1. ZnCdSb2 (P2_1/c, no. 14), temperature: 300: PBEsol largest principal value of the PBEsol BTE lattice thermal conductivity tensor at 300 K 0.97 W/(m K), PBEsol-BTE mean phonon thermal conductivity at 300 K neglecting phonon-isotope scattering 0.84 W/(m K), proportion of heat-carrying phonon scattering caused by 4-phonon interactions at 300 K (Peierls-Boltzmann equation, DFT-PBEsol) 19.7 %, PBEsol BTE phonon MFP at 50% thermal conductivity accumulation at 300 K 45.1 nm, κL along a at 300 K (PBEsol, phonon BTE) 0.83 W/(m K), PBEsol phonon thermal conductivity in the b direction at 300 K from Boltzmann transport theory 0.76 W/(m K)
2. Pd20Pm3P6 (Fm-3m, no. 225): r²SCAN with the coupling to phonons r2SCAN Sommerfeld coefficient 49.91 mJ/(mol K²)
3. Tc2WH (Immm, no. 71): vdW-DF-cx ΔHf 0.11 eV atom⁻¹
4. TlSbO2 (Pbcm), gap: HSE06: Meep, on r²SCAN with the gap of HSE06 reticle-induced offset in best focus between two pitches 6.2 nm, dense-line contrast of the mask 99.0 %